Simulation summary

compound, space group, method, total magnetic moment per atom [μB/atom]
nitrogen oxide trifluoride, Pa-3, r²SCAN, 0.00